* BaLi₄As₂ in R3̄m: MVS CBM effective mass 0.45 m0
* ScSeCl in F4̄3m: rSCAN (remark: doubtful) CBM effective mass 1.39 m0
* LuLaMgSiO₆ in R3: DFT (PBEsol) (remark: doubtful: two programs disagree under PBEsol) CBM effective mass 2.34 m0
* Mo₂WS₂Se₄ in Cm: r2SCAN+D3(BJ) (remark: doubtful) CBM effective mass 0.64 m0
* NaAgAl2S4 in I-4: vdW-DF3-opt2 CBM effective mass 0.24 m0
* TlCuGeS₄ in I4̄: r2SCAN meta-GGA CBM effective mass 0.18 m0
* GaBNAs in P-6m2: MS0 CBM effective mass 0.12 m0
* GaSnNaF₆ in P3: rVV10 (remark: doubtful) CBM effective mass 0.79 m0
* HgCd2SSe2 in P3m1: r2SCAN meta-GGA CBM effective mass 0.05 m0
* RhYLi₂O₄ in P2/m: r2SCAN meta-GGA (remark: doubtful) CBM effective mass 1.53 m0
* Fr₂AsCl₅ in I4mm: r2SCAN meta-GGA (remark: doubtful) CBM effective mass 1.83 m0
* Rb₄H₄TeS₃ in Cm: DFT-LDA CBM effective mass 0.36 m0
* Sc2InAlN4 in P4mm: r2SCAN meta-GGA CBM effective mass 0.31 m0
* Sc2GaAlN4 in C2/m: AM05 (remark: doubtful) CBM effective mass 0.43 m0
* TiSrBaS₄ in P2₁/m: EV93 CBM effective mass 2.04 m0
* Al₂GaAs₃ in C222: WC CBM effective mass 0.10 m0